| formula | symmetry | system | theory | remark | binding energy of the lowest-energy configuration found (positive = attractive) [eV] |
|---|---|---|---|---|---|
| Cu | Fm-3m | Ni-S pair (Ni on Cu's site and S on Cu's site), periodic simulation cell of 108 sites | RPBE on rescaled r2SCAN geometries | the same calculation in r2SCAN missed its lab check on indium's pairs in Cu and Ag | 0.118 |
| Ru | P63/mmc | Mn-N pair (Mn on Ru's site and interstitial N), 96-site supercell | r2SCAN | not checked against measurements; the functionals find different magnetic states | 0.556 |